Computed values

We ran r²SCAN on ZnAu6Zr (space group C2/m) and found that its interband ε2 at 0.5 eV is 60, its interband ε2 at 0.75 eV is 48, its interband ε2 at 1 eV is 43, its interband ε2 at 1.25 eV is 37, its interband ε2 at 1.5 eV is 32 and its interband ε2 at 2 eV is 22. When V4Ti2C3P3 (space group C2/c) is calculated with r²SCAN, the bare Drude plasma energy is 2.64 eV, the minimum Drude plasma frequency over polarization directions is 2.44 eV, the lowest plasmon energy is 19.65 eV, the percentage of solar radiation absorbed by an opaque slab is 45 %, the light transmittance τv of a 10 nm layer is 27 % and the width of the photon-energy range with hyperbolic dispersion is 0.00 eV.